a-InGaZnO (In:Ga:Zn = 3:1:2), Zn atom (neighbours O at 1.91, 1.93, 1.98 and 1.99 Å; nearest metal In at 3.00 Å), melt-quench model no. 2, without defects | HSE06 ΔSCF on r2SCAN geometries (remark: not checked against measurements; a learned potential made the glass) | zinc 2p core-level binding energy minus its mean value in the film without defects: -0.08 eV
dissociation of adsorbed CH3OH into CH3O* and H* on Si-terminated C54 TiSi2(111) | harmonic transition-state theory on rev-vdW-DF2 (remark: this method missed its lab check on barriers) | log10(k1/s⁻¹), forward step, T = 200 °C: 10.1 | log10(k1/s⁻¹), forward step, T = 300 °C: 10.6 | log10(k1/s⁻¹), forward step, T = 400 °C: 10.9 | log10 kb (s⁻¹ per site, unit coverages) at 300 °C: 2.8 | log10 of the reaction probability per gas-surface collision at 300 °C: -2.0
elementary step CH3C(CH2)(CH3)N* + * → CH3C(CH2)CH3* + N* on Mo3Si(110) with Si termination | rev-vdW-DF2 (remark: not checked against measurements) | reaction energy with each species adsorbed separately: 1.01 eV
zincite (zinc monoxide), diffusion of interstitial Mn, path: the lowest for long-range travel, charge +2 | DFT-PBEsol (remark: a rival form or path lies close; the supercell may bias an open shell's anisotropy; not checked against measurements) | lowest principal component of the activation elastic dipole tensor, transition state minus the orientation average of the ground state (positive if the crystal expands): -0.9 eV | intermediate principal component of the activation elastic dipole, saddle point minus orientation-averaged ground state (positive if it expands the crystal): 1.8 eV | maximum eigenvalue of the elastic dipole difference P_saddle − ⟨Pgs⟩, with ⟨ ⟩ the average over orientations (positive = expansive): 3.8 eV
[As(HO2)3(OH)3]⁻ in aqueous solution, octahedral, singlet, ligand bound by 3 O, protonated at O ×3; ligand, in any protonation state: peroxide | ωB97M-V/SMD//B3LYP-D4 with no outer waters | IAO net charge q(As): 2.05 e | mean q_IAO per HO2 ligand: -0.52 e | average OH ligand charge (IAO): -0.49 e | most positive IAO partial charge among the hydrogen atoms: 0.423 e
a free-standing (0001) film of 6 cation layers cut from wurtzite (P63mc) AlN, 2×2 cell, with 3 × (Cl⁻ added on the positive face and H⁺ added on the negative face) per 33 Å² cell | r2SCAN+rVV10 (remark: not checked against measurements) | mean bond length of Cl bound to 1 cation (at the polarization's positive face): 2.19 Å | mean Bader charge of Cl bound to 1 cation (at the polarization's positive face): -0.81 e | mean d(M–Cl_2c) at the P⁺ surface: 2.37 Å | average Bader charge of Cl_2c on the P+ surface: -0.82 e | mean d(M–N_4c) at the P⁺ surface: 1.90 Å | average Bader charge of N_4c on the P+ surface: -2.40 e
monomeric trimethylaluminum on bare Pd(111), molecularly adsorbed at 0.95 per nm² | r2SCAN+rVV10 (remark: partly dissociated, with a bond stretched by over 18%) | net atoms-in-molecules (Bader) charge on the adsorbate: 0.94 e | adsorbate-induced work function change: -0.71 eV
gas-phase reaction Ru(C2H5)Cp(CO)2 → RuHCp(CO)2 + C2H4 | ωB97M-V//PBE0-D3(BJ) (remark: this method missed its lab check on main-group barriers; a bond opens before this saddle, over an unknown barrier) | one-step enthalpy of activation, 298 K: 199.0 kJ mol⁻¹
hafnium(III) nitride (space group Fm-3m), diffusion of interstitial Au | PBEsol on r2SCAN geometries (remark: not checked against measurements) | activation energy for migration in three dimensions: 2.58 eV | E_sol of Au at the highest saddle point (μ_Au = E_bulk): 13.15 eV | energy of the true interstitial relative to the lowest-energy configuration, in which it occupies a host site: 2.51 eV | activation energy for migration as a true interstitial, with no stop on a host atom's site: 0.07 eV
silicon-rich hydrogenated amorphous silicon nitride (SiN:H) with 13% H (modelled as Si52N56H16), reaction Si-N + NH3 → Si-NH2 + H-N of one molecule with one Si-N bond, at one 1.75 Å bond picked as typical, with the attacked Si bonded to 4 N, and the leaving N to 3 Si at angles of 118° and 127° to the bond | r2SCAN+rVV10 (remark: the glass is a bond-switching model) | ΔZPE of the pre-reaction complex (vs. free molecule + bare glass): 0.07 eV
non-crystalline InGaZnO4, Zn atom (bonded to 4 O; 3.93 Å from the defect) at an O vacancy holding one H (charge -1; as H on metal; the missing O was bonded to 3 In and 1 Ga; nearest metals In at 2.1 Å, In at 2.3 Å, Ga at 2.4 Å, In at 2.6 Å and Ga at 3.7 Å) | LAK on r2SCAN geometries (remark: such values missed their lab check; a learned potential made the glass; metals trap two of the electrons, and in HSE06 such forms are almost never as stable as charge +1) | ⁶⁷Zn NMR quadrupolar coupling parameter C_Q: -18.1 MHz
surface reaction cyclo[CCCHCHCH]* → cyclo[CCCCHCH]* + H* over the Al-terminated (100) plane of RuAl | harmonic transition-state theory on r2SCAN+rVV10//rev-vdW-DF2 (remark: the same calculation in rev-vdW-DF2 missed its lab check on barriers) | log10(k1/s⁻¹), forward step, T = 200 °C: -9.2 | log10(k1/s⁻¹), forward step, T = 300 °C: -5.2 | log10(k1/s⁻¹), forward step, T = 400 °C: -2.4 | log10 kb (s⁻¹ per site, unit coverages) at 300 °C: 7.8
the reaction CO2* → CO* + O* on Mo(321) | rev-vdW-DF2 | r(C···O) of the scissile bond in the transition structure: 1.65 Å | magnitude of the imaginary frequency at the transition state in the rigid-slab approximation: 353 cm^-1 | net QTAIM charge on the adsorbate in the transition state: -1.59 e | ΔZPE‡ (forward): -0.04 eV
tetragonal (P42/nmc) HfO2:Cr with Cr at a cation-site fraction of 18.8% and compensating V_O at an O-site fraction of 4.69%, relaxed lattice parameters and positions (zero stress), one Hf26Cr6O61 SQS, no configurational averaging | DFT (LDA) (remark: not checked against measurements; the tetragonal cell is distorted, and is tetragonal only on average) | smallest of the three pseudocubic lattice parameters: 4.967 Å | intermediate axis length of the pseudocubic unit cell: 4.976 Å | longest pseudocubic lattice constant: 5.032 Å
beta-Ga2O3 (space group C2/m), vacancy of Ga next to a vacancy of O, charge 0, spin 1/2, on the Ga site with 4 O at a mean 1.84 Å and the O site with 3 Ga at a mean 1.91 Å, about Cs symmetry, nucleus: Ga with 6 O at 1.96 to 2.03 Å, part of the defect, 3.67 Å from the atom with the most spin | DFT-HSE06 (remark: the isotropic part lacks core polarization) | ⁶⁹Ga principal hyperfine coupling constant (smallest in magnitude): -1.36 MHz | ⁶⁹Ga principal hyperfine coupling constant (second largest in magnitude): -2.50 MHz | largest-magnitude principal value of the ⁶⁹Ga hyperfine tensor: -2.56 MHz
pristine Ru(0001), reaction RuO4 → RuO3* + O* at a full inhibitor layer of hexafluoroacetylacetone (enol) (bound by Hhfac → C5HO2F6* + ½ H2; 2.5 per nm²), less one molecule per cell,, A = 1.57 nm² per cell | r2SCAN+rVV10 (remark: not checked against measurements; from a constrained structure, not a true saddle; the inhibitors move aside, over an unknown barrier) | transition-state energy referenced to the reactants at infinite separation: -4.28 eV | Ea from the adsorbed state: 0.38 eV | ETS(inhibited) − ETS(uninhibited), each at its best site: 0.98 eV